CGe2Si2 (Cm) / DFT-PBEsol / electronic DOS in a window of about ±0.4 eV centered on the Fermi energy: 0.073 states/eV per atom
C3Ge7Sn2 (Cm) / SOGGA11 / electronic DOS in a window of about ±0.4 eV centered on the Fermi energy: 0.113 states/eV per atom
Ca3GaO (Pm-3m) / r2SCAN+SOC / electronic DOS in a window of about ±0.4 eV centered on the Fermi energy: 0.516 states/eV per atom
Ti6GaSi (P-6m2), neutral Ga-on-Ti antisite (site 1 of 2), 24-atom cell / DFT-r2SCAN / electronic DOS in a window of about ±0.4 eV centered on the Fermi energy: 0.871 states/eV per atom